DFT results

1. CaMg (space group Cmmm): MEAM (force field) (remark: doubtful: the cell and its end members may not have kept one structure) mixing energy relative to Mg and Ca in the P63/mmc structure -80.89 meV/atom